DFT results

RhSiTe3 [R-3] / r2SCAN+rVV10 / mean Bader basin volume (Rh): 17.7 Å³ / mean Bader basin volume (Si): 17.3 Å³ / mean Bader basin volume (Te): 32.4 Å³
C16H15BrN2O2 [P2_1] / r2SCAN+rVV10 / mean Bader basin volume (C): 9.8 Å³ / mean Bader basin volume (H): 5.9 Å³ / mean Bader basin volume (O): 14.7 Å³ / mean Bader basin volume (N): 14.6 Å³ / mean Bader basin volume (Br): 33.9 Å³
Mn5LaSr4O13 [P2/m] / r2SCAN+U / mean Bader basin volume (Sr): 15.4 Å³ / mean Bader basin volume (La): 18.0 Å³ / mean Bader basin volume (Mn): 8.9 Å³ / mean Bader basin volume (O): 12.5 Å³
Mo3Zn3N [Fd-3m] / r²SCAN / mean Bader basin volume (Mo): 14.6 Å³ / mean Bader basin volume (Zn): 12.1 Å³ / mean Bader basin volume (N): 8.8 Å³
VTiO4 [P1] / r2SCAN+U / mean Bader basin volume (Ti): 6.9 Å³ / mean Bader basin volume (V): 7.0 Å³ / mean Bader basin volume (O): 13.4 Å³
Zn5Y [P6/mmm] / r²SCAN / mean Bader basin volume (Y): 16.6 Å³ / mean Bader basin volume (Zn): 17.2 Å³
MoW2Te2S4 [P3m1] / r2SCAN+rVV10 / mean Bader basin volume (W): 13.3 Å³ / mean Bader basin volume (Mo): 15.0 Å³ / mean Bader basin volume (Te): 28.4 Å³ / mean Bader basin volume (S): 22.6 Å³
ordered SnTe0.2S0.8 [C2/m] / r2SCAN+rVV10 / mean Bader basin volume (Sn): 22.9 Å³ / mean Bader basin volume (Te): 35.5 Å³ / mean Bader basin volume (S): 26.5 Å³
LuNaRb2I6 [Fm-3m] / r2SCAN+rVV10 / mean Bader basin volume (Rb): 35.2 Å³ / mean Bader basin volume (Na): 9.2 Å³ / mean Bader basin volume (Lu): 14.9 Å³ / mean Bader basin volume (I): 55.2 Å³
CuCaSr [C2/m] / r²SCAN / mean Bader basin volume (Sr): 27.1 Å³ / mean Bader basin volume (Ca): 30.5 Å³ / mean Bader basin volume (Cu): 42.8 Å³
Tc2La3O10 [C2/m] / r²SCAN / mean Bader basin volume (La): 17.9 Å³ / mean Bader basin volume (Tc): 9.0 Å³ / mean Bader basin volume (O): 12.7 Å³
Y2CBi [R-3m] / r²SCAN / mean Bader basin volume (Y): 15.8 Å³ / mean Bader basin volume (C): 21.2 Å³ / mean Bader basin volume (Bi): 38.4 Å³
Rh4NbMg3 [I4/mmm] / r²SCAN / mean Bader basin volume (Mg): 5.1 Å³ / mean Bader basin volume (Nb): 13.1 Å³ / mean Bader basin volume (Rh): 22.8 Å³
Cr4Cu3BiO12 [Im-3] / r2SCAN+U / mean Bader basin volume (Bi): 14.3 Å³ / mean Bader basin volume (Cu): 9.4 Å³ / mean Bader basin volume (Cr): 6.9 Å³ / mean Bader basin volume (O): 10.4 Å³
BaFe2Nb2P6O24 [R3] / r2SCAN+U / mean Bader basin volume (Ba): 24.9 Å³ / mean Bader basin volume (Fe): 7.4 Å³ / mean Bader basin volume (Nb): 8.9 Å³ / mean Bader basin volume (P): 2.8 Å³ / mean Bader basin volume (O): 15.9 Å³
LaCaF5 [C2/c] / r²SCAN / mean Bader basin volume (Ca): 12.6 Å³ / mean Bader basin volume (La): 17.1 Å³ / mean Bader basin volume (F): 13.8 Å³
CrRh12Zn3 [P4/mmm] / r²SCAN / mean Bader basin volume (Cr): 9.4 Å³ / mean Bader basin volume (Rh): 14.8 Å³ / mean Bader basin volume (Zn): 10.2 Å³
ZnSr2AsP [Cmc2_1] / r2SCAN+rVV10 / mean Bader basin volume (Sr): 19.8 Å³ / mean Bader basin volume (Zn): 16.7 Å³ / mean Bader basin volume (As): 39.2 Å³ / mean Bader basin volume (P): 33.6 Å³
KBr2F11 [I4/mcm] / r²SCAN / mean Bader basin volume (K): 19.5 Å³ / mean Bader basin volume (Br): 9.3 Å³ / mean Bader basin volume (F): 16.0 Å³
NiMg2Ca2As3 [P6_3/mmc] / r²SCAN / mean Bader basin volume (Ca): 14.0 Å³ / mean Bader basin volume (Mg): 6.5 Å³ / mean Bader basin volume (Ni): 18.1 Å³ / mean Bader basin volume (As): 37.8 Å³
Sr2OIF [Cmme] / r2SCAN+rVV10 / mean Bader basin volume (Sr): 18.9 Å³ / mean Bader basin volume (O): 16.8 Å³ / mean Bader basin volume (I): 50.9 Å³ / mean Bader basin volume (F): 15.4 Å³
In5ZnCo6 [Cmmm] / r²SCAN / mean Bader basin volume (Co): 13.8 Å³ / mean Bader basin volume (Zn): 12.9 Å³ / mean Bader basin volume (In): 16.4 Å³
AgTi2N [Cmcm] / r²SCAN / mean Bader basin volume (Ti): 10.4 Å³ / mean Bader basin volume (Ag): 21.4 Å³ / mean Bader basin volume (N): 11.4 Å³
Ir2Ca3As3 [Cmcm] / r²SCAN / mean Bader basin volume (Ca): 13.7 Å³ / mean Bader basin volume (Ir): 25.6 Å³ / mean Bader basin volume (As): 24.6 Å³
GdYCu2O4 [P-3m1] / r²SCAN / mean Bader basin volume (Gd): 14.8 Å³ / mean Bader basin volume (Y): 12.9 Å³ / mean Bader basin volume (Cu): 19.7 Å³ / mean Bader basin volume (O): 14.6 Å³
IrCoSc [Imma] / r²SCAN / mean Bader basin volume (Sc): 10.5 Å³ / mean Bader basin volume (Co): 13.1 Å³ / mean Bader basin volume (Ir): 22.0 Å³
La5MgIn6 [Immm] / r²SCAN / mean Bader basin volume (La): 26.2 Å³ / mean Bader basin volume (Mg): 8.8 Å³ / mean Bader basin volume (In): 35.6 Å³
RuNi14Co [Amm2] / r²SCAN / mean Bader basin volume (Co): 10.2 Å³ / mean Bader basin volume (Ni): 10.6 Å³ / mean Bader basin volume (Ru): 13.8 Å³
In2LaCsBr6 [R3] / r2SCAN+rVV10 / mean Bader basin volume (Cs): 40.6 Å³ / mean Bader basin volume (La): 22.6 Å³ / mean Bader basin volume (In): 34.1 Å³ / mean Bader basin volume (Br): 42.2 Å³
Au5Ag2 [C2/c] / r²SCAN / mean Bader basin volume (Ag): 15.5 Å³ / mean Bader basin volume (Au): 18.3 Å³
C8H10N6O5 [P21] / r2SCAN+rVV10 / mean Bader basin volume (C): 8.3 Å³ / mean Bader basin volume (H): 4.9 Å³ / mean Bader basin volume (O): 17.2 Å³ / mean Bader basin volume (N): 11.5 Å³
Zn3Ba3Si2 [Cmcm] / r²SCAN / mean Bader basin volume (Ba): 30.2 Å³ / mean Bader basin volume (Zn): 26.1 Å³ / mean Bader basin volume (Si): 31.0 Å³